Computed values

compound & space group & theory & calculated minimum direct energy gap [eV] \\
\hline
In5BN6 & R3 & HSE06@PBE & 1.073 \\